Simulation summary

According to r²SCAN+rVV10, the reaction Ru(acac)3 → Ru(acac)2* + acac* (Ru(acac)3 = tris(acetylacetonato)ruthenium) on hydroxylated monoclinic ZrO2(-111), with 4.5 bridging OH per nm² (1.33 nm² cell) (remark: this method missed its lab check on barriers) has a transition-state energy (relative to the separated reactants) of -0.50 eV.

According to transition-state theory on rev-vdW-DF2//r²SCAN+rVV10, the reaction [C4H9S]* + ZrCp(NMe2)3 → NMe2* + [C4H9S]Zr(C5H5)(NMe2)2 (ZrCp(NMe2)3 = (cyclopentadienyl)tris(dimethylamido)zirconium) at a full inhibitor layer of butanethiol (bound by BuSH → C4H9S* + ½ H2; 5.6 per nm²) on clean TiN(100) surface (surface cell area 1.78 nm², p = 10 Pa) (remark: not checked against measurements; a structure isn't fully relaxed; from a constrained structure, not a true saddle; the reference layer relaxed to a lower form; with estimated vibrations) has a log10 of the rate constant of the reaction from the adsorbed state in s⁻¹ (250 °C) of -67.2.